Calculated properties

r2SCAN+rVV10 run on short-circuited Mo(110)/Hf0.5Zr0.5O2(001)/Mo(110) capacitor with a polar Pca2_1 film, 8 cation planes thick, ordered alloy, bcc Mo strained to fit the film, abrupt single-domain model, polarization counted from cubic fluorite, with Al in place of all the outermost cations and 1/2 O removed for each outermost cation at its top interface, polarized toward the top interface, at the interface that the polarization points away from (remark: not checked against measurements) finished: areal density of contacts from the film's O to the electrode's Mo = 18.9 per nm², shortest length of contacts from the film's O to the electrode's Mo = 2.07 Å, mean length of contacts from the film's O to the electrode's Mo = 2.19 Å, areal density of contacts from the film's Zr to the electrode's Mo = 13.9 per nm², shortest length of contacts from the film's Zr to the electrode's Mo = 2.93 Å, mean length of contacts from the film's Zr to the electrode's Mo = 3.39 Å